Calculated properties

DyCo2Ge2 in I4/mmm by PBEsol → volume 15.3 Å^3/atom
BeZn$_{3}$Se$_{4}$ in R3m by r²SCAN → volume 21.4 Å^3/atom
CuNiZn$_{2}$Si in P2/m by HSEsol → volume 13.1 Å^3/atom
SrZrSe$_{3}$ in Pnma by HSE06 → volume 26.1 Å^3/atom